Simulation summary

Within DFT (r2SCAN), orthorhombic Cr₂Rh₃Zn in No. 47 is found to have a mean Bader charge (Cr) of 0.89 e, a mean Bader charge (Rh) of -0.71 e and a mean Bader charge (Zn) of 0.35 e.
CaHf15O31 in P1 was studied in DFT (r2SCAN), where its mean Bader charge (Ca) equals 1.57 e, its mean Bader charge (Hf) equals 2.72 e and its mean Bader charge (O) equals -1.37 e.
Cs3LiMg2Cl8 in P-3m1 was studied in r2SCAN+rVV10, where its mean Bader charge (Cs) equals 0.87 e, its mean Bader charge (Li) equals 0.92 e, its mean Bader charge (Mg) equals 1.72 e and its mean Bader charge (Cl) equals -0.87 e.
orthorhombic AuPt₂Zn₆ in No. 71 was studied in DFT (r2SCAN), where its mean Bader charge (Pt) equals -1.09 e, its mean Bader charge (Au) equals -0.85 e and its mean Bader charge (Zn) equals 0.50 e.
monoclinic GaLi₄O₆Rh in No. 5 was studied in DFT (r2SCAN), where its mean Bader charge (Li) equals 0.90 e, its mean Bader charge (Ga) equals 1.96 e, its mean Bader charge (Rh) equals 1.76 e and its mean Bader charge (O) equals -1.22 e.
Within r2SCAN+U+rVV10, monoclinic ClFeO₇Te₃ in No. 14 is found to have a mean Bader charge (Fe) of 1.94 e, a mean Bader charge (Te) of 2.45 e, a mean Bader charge (Cl) of -0.68 e and a mean Bader charge (O) of -1.23 e.
triclinic C₂₀H₁₀ClN₅OS in No. 2 was studied in r2SCAN+rVV10, where its mean Bader charge (C) equals 0.29 e, its mean Bader charge (H) equals 0.17 e, its mean Bader charge (O) equals -1.19 e, its mean Bader charge (N) equals -1.30 e, its mean Bader charge (S) equals 0.42 e and its mean Bader charge (Cl) equals -0.25 e.
Within DFT (r2SCAN), cubic BIr₃Sc in No. 221 is found to have a mean Bader charge (Sc) of 1.74 e, a mean Bader charge (Ir) of -0.60 e and a mean Bader charge (B) of 0.07 e.
Within DFT (r2SCAN), zircon-type O₄PaSi is found to have a mean Bader charge (Pa) of 2.80 e, a mean Bader charge (Si) of 3.31 e and a mean Bader charge (O) of -1.53 e.
Within DFT (r2SCAN), trigonal AgNbO₆W in No. 163 is found to have a mean Bader charge (Ag) of 0.84 e, a mean Bader charge (Nb) of 2.85 e, a mean Bader charge (W) of 3.10 e and a mean Bader charge (O) of -1.13 e.
Within DFT (r2SCAN), Rb2KIrH6 in Fm-3m is found to have a mean Bader charge (Rb) of 0.79 e, a mean Bader charge (K) of 0.81 e, a mean Bader charge (Ir) of 0.15 e and a mean Bader charge (H) of -0.42 e.
rhombohedral Nb₃O₂₄P₆Sn in No. 146 was studied in DFT (r2SCAN), where its mean Bader charge (Sn) equals 2.81 e, its mean Bader charge (Nb) equals 2.92 e, its mean Bader charge (P) equals 3.92 e and its mean Bader charge (O) equals -1.46 e.
trigonal AgCeF₆Tl in No. 163 was studied in DFT (r2SCAN), where its mean Bader charge (Tl) equals 0.93 e, its mean Bader charge (Ag) equals 0.81 e, its mean Bader charge (Ce) equals 2.61 e and its mean Bader charge (F) equals -0.73 e.
trigonal Ga₂Ru₃Sc in No. 164 was studied in DFT (r2SCAN), where its mean Bader charge (Sc) equals 1.52 e, its mean Bader charge (Ru) equals -0.70 e and its mean Bader charge (Ga) equals 0.30 e.
Within r2SCAN+U, tetragonal Ba₂Cu₂HgO₆Sr in No. 123 is found to have a mean Bader charge (Ba) of 1.55 e, a mean Bader charge (Sr) of 1.58 e, a mean Bader charge (Cu) of 1.05 e, a mean Bader charge (Hg) of 0.67 e and a mean Bader charge (O) of -1.24 e.
Within DFT (r2SCAN), Mg4NiRh in I422 is found to have a mean Bader charge (Mg) of 1.42 e, a mean Bader charge (Ni) of -2.22 e and a mean Bader charge (Rh) of -3.47 e.